Computed values

Mn4Fe3Sb3 in P-3m1
functional: r²SCAN+rVV10
density: 7.12 g/cm³
energy above competing phases: 36 meV/atom
cohesive energy: 3.81 eV/atom
states at Fermi level: 0.57 per eV per atom